DFT results

According to r²SCAN, Y substituting for Ti in corundum-type Ti2O3 (space group R-3c) (1 in 16) has a unit-cell parameter a of 5.138 Å, a c-axis lattice parameter of 13.84 Å, an average distance from the dopant site to its 6 nearest neighbors of 2.217 Å and a change in average atomic volume of 2.231 %.
At the r²SCAN level, a substitutional I impurity at the Te site (site 3 of 3) in Cu₂SiTe₃ (space group Cc) (on 1 of 18 sublattice sites) shows a unit-cell parameter a of 7.281 Å, a cell length b of 12.59 Å, a c-axis lattice parameter of 7.252 Å, an average distance from the dopant site to its 4 nearest neighbors of 2.714 Å and a change in average atomic volume of 1.096 %.
At the r²SCAN level, a substitutional Al impurity at the Ge site (site 1 of 2) in ZrTiGe₂O₈ (space group P2) (on 1 of 4 sublattice sites) shows a unit-cell parameter a of 4.633 Å, a cell length b of 5.357 Å, a c-axis lattice parameter of 4.925 Å, an average distance from the dopant site to its 6 nearest neighbors of 1.919 Å and a change in average atomic volume of 0.186 %.
According to r²SCAN, Al substituting for Hg in HgZn3O4 (space group Pmn21) (1 in 4) has a unit-cell parameter a of 6.600 Å, a cell length b of 5.719 Å, a c-axis lattice parameter of 5.369 Å, an average distance from the dopant site to its 4 nearest neighbors of 1.809 Å and a change in average atomic volume of -2.921 %.
At the r²SCAN level, Ni substituting for Mn in CaMn4Al8 (space group I4/mmm) (25% Ni) shows a unit-cell parameter a of 8.834 Å and a c-axis lattice parameter of 5.163 Å.
According to r2SCAN+D3(BJ), Ti₃S₅Te (space group P3m1) has a unit-cell parameter a of 3.453 Å and a c-axis lattice parameter of 17.70 Å.
At the r²SCAN level, a substitutional Pd impurity at the Ag site (site 1 of 2) in Ag₄Al₅ (space group P1̄) (on 1 of 16 sublattice sites) shows a unit-cell parameter a of 4.946 Å, a cell length b of 4.987 Å, a c-axis lattice parameter of 7.293 Å, an average distance from the dopant site to its 12 nearest neighbors of 2.813 Å and a change in average atomic volume of -0.783 %.
At the GGA-PBEsol level, MnNi3 (space group I4/mmm) (remark: not the ground state) shows a unit-cell parameter a of 3.496 Å, a c-axis lattice parameter of 7.015 Å, a ρ_calc of 8.950 g/cc, a mean NN distance of 2.472 Å and a min. internuclear distance of 2.472 Å.
At the r²SCAN level, BaCaZnP₂ (space group Cmc2₁) shows a unit-cell parameter a of 4.218 Å, a cell length b of 16.87 Å and a c-axis lattice parameter of 6.990 Å.
At the r²SCAN level, a substitutional Ge impurity at the As site in ordered Ba₀.₅Ca₀.₅As (space group P6̄m2) (on 1 of 16 sublattice sites) shows a unit-cell parameter a of 4.776 Å, a c-axis lattice parameter of 6.431 Å, an average distance from the impurity site to its closest neighbour of 2.483 Å and a change in average atomic volume of 0.445 %.
According to GGA-PBEsol, U₃H₂O₁₀ (space group P1̄) has a unit-cell parameter a of 5.452 Å, a cell length b of 5.876 Å and a c-axis lattice parameter of 7.396 Å.
At the r²SCAN level, a substitutional Au impurity at the Ni site in Ir₂CoNiAl₄ (space group P4/mmm) (on 1 of 4 sublattice sites) shows a unit-cell parameter a of 4.214 Å, a c-axis lattice parameter of 5.832 Å, an average distance from the dopant site to its 8 nearest neighbors of 2.664 Å and a change in average atomic volume of 1.812 %.